Simulation summary

Cd₂Ga₂Sn₃ intermetallic [P1̄] | PBEsol | density of electronic states g(E) within roughly 0.2 eV on either side of the Fermi level 0.394 states/eV per atom
Pb₄SnCGe₄ [I4̄m2] | BEEF-vdW | density of electronic states g(E) within roughly 0.2 eV on either side of the Fermi level 0.215 states/eV per atom
HfZr₂Ag intermetallic [P4/mmm], (110) in-plane biaxial strain of -1% | LAK | density of electronic states g(E) within roughly 0.2 eV on either side of the Fermi level 0.753 states/eV per atom | avg. Fermi velocity vF 2.866 10⁵ m/s
PbZnGe₄N₂ [P6̄m2] | r2SCAN | density of electronic states g(E) within roughly 0.2 eV on either side of the Fermi level 0.365 states/eV per atom
Ta₇Mo intermetallic [I4/mmm] | PBEsol | density of electronic states g(E) within roughly 0.2 eV on either side of the Fermi level 1.186 states/eV per atom
CuHfF6 [R-3] | PBEsol | density of electronic states g(E) within roughly 0.2 eV on either side of the Fermi level 0.531 states/eV per atom | spin polarization near EF -100 % | highest spin magnetic moment among all atomic sites 0.791 Bohr magnetons
hexagonal SnPt, (112̄0) in-plane biaxial strain of +2.25% | PBEsol | density of electronic states g(E) within roughly 0.2 eV on either side of the Fermi level 0.394 states/eV per atom | avg. Fermi velocity vF 9.047 10⁵ m/s | strain energy 11.43 meV atom⁻¹ | average in-plane stress (σxx + σyy)/2 (tensile > 0) 4.083 GPa
Sr₂MgNbO₆ (strontium magnesium niobium oxide) [C2/m] | vdW-DF-cx | density of electronic states g(E) within roughly 0.2 eV on either side of the Fermi level 0.624 states/eV per atom
TiTa₃B₄ (titanium tantalum boride) [Pmm2], -1.2% [001] uniaxial strain | PBEsol | density of electronic states g(E) within roughly 0.2 eV on either side of the Fermi level 0.245 states/eV per atom | strain energy 2.573 meV atom⁻¹ | uniaxial stress (+ tensile, − compressive) -6.378 GPa
MoNb₂Se₄Te₂ [P3m1], -1.5% [11̄00] uniaxial strain | r2SCAN+rVV10 | density of electronic states g(E) within roughly 0.2 eV on either side of the Fermi level 0.748 states/eV per atom | strain energy 2.330 meV atom⁻¹ | uniaxial stress (+ tensile, − compressive) -1.894 GPa
ordered Mg₀.₂₅Cd₀.₇₅S₀.₇₅Se₀.₂₅ [Pmmm], (100) in-plane biaxial strain of +1.5% | BEEF-vdW | density of electronic states g(E) within roughly 0.2 eV on either side of the Fermi level 0.058 states/eV per atom | strain energy 3.142 meV atom⁻¹ | average in-plane stress (σxx + σyy)/2 (tensile > 0) 1.765 GPa
TaCo intermetallic [Pnma] | PBEsol | density of electronic states g(E) within roughly 0.2 eV on either side of the Fermi level 0.658 states/eV per atom | Voigt–Reuss–Hill shear modulus 79.38 GPa | Hill Young's modulus EH 215.0 GPa | Voigt-Reuss-Hill Poisson ratio ν_VRH 0.354 | polycrystalline longitudinal sound velocity 4.954 km/s | transverse acoustic velocity vT in polycrystalline form 2.354 km/s